Computed values

Task: estimate the r2SCAN result for hexagonal yttrium rhodium boride (YRh₂B) (space group P6₂22).
Answer: mismatch between the filled Rh d states and copper's 0.58 eV

Q: What does r2SCAN give for La2Rh5B4 (space group Fmmm)?
A: The mismatch between the filled Rh d states and copper's is 1.11 eV.

Task: estimate the r²SCAN+rVV10 result for monoclinic rhodium telluride (RhTe₃) (space group P2₁/c).
Answer: mismatch between the filled Rh d states and copper's 0.42 eV